First-principles data

HSEsol gives In3SnTeBr3 in Pmm2 a computed least direct gap of 0.92 eV and a density of 5.65 g/cm³. HSEsol gives MgCd2WO6 in R3 an energy of formation of -1.91 eV per atom. r2SCAN+rVV10 predicts that BiMnO2F2 in C2/c has a density of 7.05 g/cm³, an energy above competing phases of 47 meV/atom and a cohesive energy of 4.48 eV/atom. PBEsol+U+V (U and V by linear response) gives Ca3Mn4Sc2O11 in Cm (element: Mn) a band gap by PBEsol+U+V of 0.36 eV.